Simulation summary

| Compound | Space group | Functional | Magnetic polarization (J = μ_0M) from r2SCAN [T] |
|---|---|---|---|
| Fe2MnAl | I4/mmm | r2SCAN | 0.00 |